crystal	space group	case	expt.	theory	remark	directionally averaged long-wavelength refractive index
SrCl2	Pnnm	-	SrCl2 (Fm-3m): refractive index = 1.65 (at 589 nm)	PBEsol	-	1.628
LaYAl₂O₆	#155	uniaxial [112̄0] strain of +1.2%	-	r2SCAN	-	2.038
K₃BaSe₂I	#123	in the K₃BaSe₂Br lattice	-	PBEsol	doubtful	2.015